Simulation summary

formula  symmetry  system  functional  remark  result
amorphous oxide of In and Ga in the atomic ratio 2:1  -  Ga atom (bonded to 5 O; 3.35 Å from the defect) at an O vacancy holding two H (charge 0; as two H on metals; the missing O was bonded to 2 In and 2 Ga; nearest metals Ga at 2.0 Å, Ga at 2.0 Å, In at 2.6 Å, In at 2.6 Å and Ga at 3.5 Å)  DFT (r2SCAN)  not checked against measurements; a learned potential made the glass; with the core hole its sign may differ  initial-state Ga 1s core-level binding energy shift relative to the Ga average in the defect-free film -0.07 eV; initial-state gallium 1s core-electron binding energy minus that of the same atom without the defect 0.01 eV
trivalent silicon center bonded to one Si and two O atoms near the interface in SiO₂-covered Si₀.₇₅Ge₀.₂₅(110) strained to match Si  -  1.4 Å into the amorphous SiO2 from interface 1, total charge 0, reaction: Si-Cl + H2O → Si-OH + HCl  HISS  one path at one site in one model; not checked against measurements  initial state (IS) energy with the noninteracting neutral passivated defect and H₂O gas molecule as the reference -0.15 eV; relative energy of the final state (zero = neutral passivated site alone + H₂O gas) -0.16 eV
surface reaction HfCl* ⟶ Hf* + Cl* on the Hf/N-terminated HfN(100) slab  -  -  optB88-vdW//rev-vdW-DF2  this method puts whole depositions too far uphill  ΔE_rxn (species adsorbed separately) 0.52 eV
chlorine-passivated Si₀.₅Ge₀.₅(100)-2×1 surface (one Cl on each dimer atom)  -  surface Ge atom (bonded to Cl, Si and Ge, and to C of the adsorbate; 2.0 Å below the adsorbate-free surface's top heavy atom) beside reacted C2H4 (inserted into a surface Ge-Si bond), adsorption density 0.82 nm⁻²  r2SCAN on r2SCAN+rVV10 geometries  one random arrangement of the alloy; other products may be lower  initial-state Bader charge of Ge (no core hole) 0.67 e; final-state Bader charge of Ge, including the core-hole charge 0.36 e
bare Ta(110)  -  O atom (bonded to C, and to 3 Ta of the surface) of intact adsorbed acetylacetone (enol), coverage 0.81 per nm²  r2SCAN ΔSCF on r2SCAN+rVV10 geometries  its lab check passed, but had no case like this  O 1s core-level binding energy (CLBE, Fermi-level reference, aligned to one measured peak) 531.93 eV
rhombohedral dibismuth triselenide  R3̄m, #166  Alᵢ, atoms exchanged with reservoirs of the pure elements  rev-vdW-DF2 with HSE06 band edges  a lower state may be missing; not checked against measurements  defect formation energy E^f for a mid-gap Fermi level -1.21 eV; defect charge state q (EF at midgap) 3 e
(101) surface of α-cristobalite SiO₂ with 4.9 Q³ silanols per nm²  -  reaction O-H* + Si2Cl6 + NH3 → O-Si(SiCl3)Cl2* + NH3·HCl (first ligand exchange; SiCl3 = trichlorosilyl), simulation cell of area 1.63 nm²  rev-vdW-DF2//r2SCAN+rVV10  not checked against measurements  energy of co-adsorbing both molecules before reaction, negative if bound -1.33 eV
Ni at the (21-31) twin boundary in hcp Ru  -  substituting for Ru, 1.07 solute atoms per nm²  LAK + Landauer transport  the same calculation in r2SCAN missed its lab check on pure metals' clean boundaries; may not be converged  increase in resistance-area product over the clean boundary 0.020 fΩ m²; resistance-area product 0.799 fΩ m²; average probability of electron reflection 54.8 %; G/A (Landauer) 0.6867 ×10¹⁵ S/m²
surface reaction SiCl₂I_ads → SiClI_ads + Cl_ads on tetragonal MoSi₂(110) terminated by both Mo and Si atoms  -  -  optB88-vdW//rev-vdW-DF2  not checked against measurements  ΔE_rxn (species adsorbed separately) -0.26 eV
C-type yttrium sesquioxide  -  (Al_Y–V_O) defect complex, 0 charge state, on the yttrium site with 6 oxygen neighbors between 2.25 and 2.33 Å  DFT (r2SCAN)  such values missed their lab check, which had only other elements  Y 3d binding energy shift relative to defect-free bulk in the initial-state approximation (single atom 5.0 Å from the defect centre) 0.24 eV
monoclinic gallium sesquioxide  -  (S_O–V_O) defect complex, 3-fold Ga-coordinated O site (mean distance 1.91 Å) and 3-fold Ga-coordinated O site (mean distance 1.91 Å), total magnetic moment 0 μB for q = +2 and 1 μB for q = +1, metastable configuration for q = +2  DFT (r2SCAN)  one charge is never the lowest (negative U); one vibration describes it poorly; from an extrapolated curve; such values missed their lab check  Huang–Rhys factor on the q = +1 potential energy surface, starting from the q = +2 structure 73
h-BN-like AlN with 33.3% Y substitution on the cation sublattice, layers constrained to be planar  -  0% biaxial strain relative to the wurtzite phase's (0001) plane, one Al₃₂Y₁₆N₄₈ SQS cell  DFT (r2SCAN)  not checked against measurements  ΔE relative to the wurtzite film 334.9 meV per formula unit
bare CoSi2(111), ending in a Si-Co-Si trilayer  -  surface Si atom (bonded to 2 Co, and to O and Cl of the adsorbate; 0.7 Å above the adsorbate-free surface's top heavy atom) beside reacted MoOCl4 (split into Cl2MoO (on Co and Si), Cl (on Si) and Cl (on Co and Si)), coverage 0.91 per nm²  r2SCAN on r2SCAN+rVV10 geometries  other products may be lower  initial-state Bader charge of Si (no core hole) 1.68 e; final-state Bader charge of Si, including the core-hole charge 1.05 e
2H-stacked WS₂ (P63/mmc) in which tellurium substitutes for 2.08% of the sulfur atoms (impurity density 7.7×10²⁰ cm⁻³)  -  layered bulk, neutral dopants in a periodic supercell, undoped r2SCAN+rVV10 lattice parameters, without SOC  HSE06 on r2SCAN+rVV10 geometries  not checked against measurements  ΔEV on doping (host-core aligned) 0.010 eV; Bloch spectral weight of the VB edge 99 %; percentage contribution of tellurium to the valence band maximum (VBM) 0.7 %; ΔE_CBM (doped minus undoped, host cores aligned) -0.032 eV; retained spectral weight at the conduction band minimum (CBM) 98 %; Te contribution to the conduction band minimum 2.1 %
otherwise H-covered Si(001)-2×1  -  reaction CH3* + H* → CH4(g) (recombinative desorption) at facing atoms of two dimer rows (Si-CH3 and Si-H), 2.36 nm² cell  r2SCAN+rVV10  not checked against measurements  energy of reaction including desorption of the gaseous product 2.14 eV; energy change to the adsorbed products, before desorption 2.00 eV; desorption energy of the gas-phase product 0.13 eV
bare α-Al2O3(0001)  -  ordered monolayer of the phosphonic acid C7H9O3P (R-PO(OH)2 → RPO3H* + H*, R = benzyl, H* on a surface anion), 2.56 molecules per nm², 1 per cell  r2SCAN+rVV10 on rev-vdW-DF2 geometries  not checked against measurements; protons moved, so the layer isn't quite the equation's product; includes a rearrangement of the surface  per-molecule reaction energy ΔEr (from the uncoated surface and gaseous reactant, ΔEr < 0 favorable) -5.01 eV
reaction TiCpCl3* → Ti(cyclo[CCHCHCHCH])Cl3* + H* on Al-terminated γ-TiAl(110) precovered with 6.6 H per nm²  -  A = 1.37 nm²  harmonic transition-state theory on optB88-vdW//rev-vdW-DF2  the same calculation in rev-vdW-DF2 missed its lab check on clean surfaces' barriers; the layer rearranges into a lower form than its reference; the layer has a lower arrangement that the search missed; counts from the reactant's rearranged layer; the top may be too high, as its layer is in a higher form than the reactant's; may be too fast, as any rise to the separated fragments isn't counted  log10(k1/s⁻¹), forward step, T = 200 °C -0.1; log10(k1/s⁻¹), forward step, T = 300 °C 2.1; log10(k1/s⁻¹), forward step, T = 400 °C 3.7
C  Fd-3m  W on C's site, charge -1, 1 unpaired electron, no free-carrier scattering  r2SCAN + T-matrix and Boltzmann transport  this method missed its lab check on dopants that give free carriers; leaves out scattering by the defect's spin or reorientation; rough, as its electronic state depends on the k-points; the force constants are rough  defect concentration at which κ_latt(300 K) is 10% below its defect-free value 1e+18 per cm³; defect concentration at which κ_latt(300 K) is 50% below its defect-free value 1.3e+19 per cm³
the gas-phase protolysis ReCl5 + HI → ReCl4I + HCl  -  -  PBE0-D3(BJ)//ωB97X-D3(BJ)  the same calculation in ωB97M-V missed its lab check on transition metals' reaction enthalpies; strong spin-orbit coupling is left out  enthalpy change of the reaction at 298 K -18.0 kJ/mol
clean Al(111)  -  ordered monolayer of the phosphonic acid C11H25O4P (R-PO(OH)2 → RPO3H* + ½ H2, R = 11-hydroxyundecyl), 4.15 molecules/nm², 2 per cell  rev-vdW-DF2  -  number of gauche dihedrals in the tail chains 0 per cell; average number of molecule–surface bonds 2 per molecule; average O(molecule)–Al(surface) bond distance 1.94 Å
baddeleyite-type hafnium(IV) oxide  -  (Ca_Hf–F_O) defect complex, charge 0, spin 1/2, on the O site with 3 Hf at a mean 2.08 Å, about C1 symmetry, nucleus: Ca with 1 F at 2.23 Å and 6 O at 2.25 to 2.38 Å, part of the defect, 2.35 Å from the atom with the most spin  hybrid DFT (HSE06)  this charge is never the stable one; the sign means little, as η is near 1  calcium-43 NQCC 3.37 MHz; η_EFG 0.94
wolfram  Im3̄m, #229  Cr randomly substituted for W, 25.0 defects per 100 lattice sites, static lattice, directionally averaged  r2SCAN + Kubo-Greenwood on PBEsol geometries  the extrapolation to zero broadening is over 20% unsure; spin-orbit coupling, which is left out, would probably raise it  ρ_res 5.1 μΩ-cm; specific residual resistivity of the defects ρ0/c 0.20 μΩ cm per % of sites
amorphous oxide of In and Ga in the atomic ratio 1:1  -  O atom (bonded to 2 In and 1 Ga; 2.72 Å from the defect) at an O vacancy holding two H (charge +2; as one H on metal and a hydroxyl; the missing O was bonded to 2 In and 1 Ga; nearest metals Ga at 1.8 Å, In at 2.3 Å, In at 2.9 Å, In at 3.7 Å and Ga at 3.7 Å)  HSE06 on r2SCAN geometries  such values missed their lab check; a learned potential made the glass  ¹⁷O C_Q 3.87 MHz
chd* → cyclo[CH₂CHCHCHCHCH]* + H* on Mo(110) with 5.3 I nm⁻² preadsorbed  -  1.12 nm² cell, chd: 1,3-cyclohexadiene  harmonic transition-state theory on RPBE//rev-vdW-DF2  the layer rearranges into a higher form than its reference, and a lower one may exist; may be too fast, as any rise to the separated fragments isn't counted; the reactant is unbound in this method, so this means little  log10(k1/s⁻¹), forward step, T = 200 °C 12.4; log10(k1/s⁻¹), forward step, T = 300 °C 12.6; log10(k1/s⁻¹), forward step, T = 400 °C 12.8